DFT results

[HSE06 hybrid DFT] WRh5 [Amm2], neutral Vac(Rh) (site 5 of 5), calculated in a cell of 36 atoms: N(E) within ~0.4 eV of EF = 0.777 states/eV per atom